Computed values

Ag2 F4 In1 K1 (Pm); DFT-LDA; E_form -1.8 eV/atom
FeNiPt8 (P2/m); r2SCAN meta-GGA; E_form -0.1 eV/atom
Br1 O2 P1 Pb1 (I4mm); r2SCAN meta-GGA; E_form -1.0 eV/atom
Ge1 S2 Se2 Sn1 (Cm); GAM (remark: doubtful: it includes the strain energy of another functional's geometry); E_form -0.1 eV/atom
Ti2Ru4AgAl3 (P4mm); r²SCAN+rVV10; E_form -0.7 eV/atom
Ga1 Li1 S1 Se1 (I212121); r²SCAN+SOC; E_form -1.1 eV/atom
Lu3GaN (Pm-3m); SCAN; E_form -1.1 eV/atom
Cu2 Mg1 Se1 Si1 Te3 (Cm); mBEEF (remark: doubtful: it includes the strain energy of another functional's geometry); E_form -0.4 eV/atom
RbLiMgO2 (C2/m); HSE06 hybrid DFT; E_form -1.9 eV/atom
Ga2 La1 Sb1 (P4/mmm); GGA-PBEsol; E_form -0.6 eV/atom
gadolinium niobate (P2/c); HSE06 hybrid DFT; E_form -3.2 eV/atom
Hf2 N1 Pd1 (R3m); PET-OMAD-S (machine-learned potential); E_form -1.2 eV/atom
Cs3 Li1 Rb2 Sb2 (R-3m); DFT-LDA (remark: doubtful: it includes the strain energy of another functional's geometry); E_form -0.5 eV/atom
Cd1 Cs3 H5 (I4/mcm); MACE-MPA-0 (machine-learned potential); E_form -0.2 eV/atom
LiYSSe (R3m); r2SCAN meta-GGA; E_form -2.1 eV/atom
Rh1 Ti1 (Cmmm); optB88-vdW; E_form -0.8 eV/atom [expt.: Rh1 Ti1 (phase not stated): formation enthalpy = -143 kJ/mol, or -0.741 eV/atom (calorimetry at 1400 K, high-temperature mixing calorimetry)]
B1 Cu1 S1 Se1 (I212121); DFT-LDA (remark: doubtful: it includes the strain energy of another functional's geometry); E_form -0.3 eV/atom
Al1 O6 Sc1 W1 (P-31c); N12; E_form -2.6 eV/atom
Ag2 Ga2 Mg2 S5 Se1 (P1); r2SCAN meta-GGA; E_form -0.9 eV/atom
As2 O2 Se1 (I4/mmm); r2SCAN meta-GGA; E_form -0.5 eV/atom
C1 Hf2 N2 Zr1 (I4mm); MS2 (remark: doubtful: it includes the strain energy of another functional's geometry); E_form -1.6 eV/atom
Ga1 Ge1 In1 N4 Zn1 (Pm); optB88-vdW; E_form -0.3 eV/atom
Ca1 Lu1 S1 Se1 (R3m); PET-MAD-S 1.6 (machine-learned potential); E_form -2.2 eV/atom
Au1 In3 (Pmm2); DFT-LDA; E_form 0.0 eV/atom
CdTl4Sb4Se (R3m); LAK (remark: doubtful: it includes the strain energy of another functional's geometry); E_form 0.0 eV/atom
ReNiB2 (Amm2); r2SCAN meta-GGA; E_form -0.2 eV/atom
wurtzite BeTe (P63mc); r2SCAN meta-GGA; E_form -0.5 eV/atom
stannite copper cadmium tin sulfide; BLYP; E_form -0.5 eV/atom
Ag1 Ba2 (Amm2); MS-B86bl; E_form -0.1 eV/atom
In4PAsSb2 (P3m1); r²SCAN+D3(BJ)-ATM; E_form -0.2 eV/atom
HgBe3STe3 (Amm2); vdW-DF2; E_form -0.4 eV/atom
Al1 S6 Sc1 Y2 (R3); TM; E_form -1.8 eV/atom